Calculated properties

Task: estimate the r2SCAN result for the sodium self-interstitial in Na2MgAl2SiO4(PO4)2 (I4_1/acd).
Answer: binding energy (BE) of one additional Na atom -4.68 eV, insertion voltage for a single Na atom -4.68 V, volume occupied by a single inserted Na atom 18.9 Å^3, net spin moment change of the simulation cell after inserting one sodium atom 0.00 μ_B and potential at which sodium uptake begins -4.68 V

Task: estimate the r2SCAN result for interstitial Na in NaGaSi2O6 (Pbcn).
Answer: binding energy (BE) of one additional Na atom -2.20 eV, insertion voltage for a single Na atom -2.20 V, net spin moment change of the simulation cell after inserting one sodium atom 0.00 μ_B and potential at which sodium uptake begins -2.20 V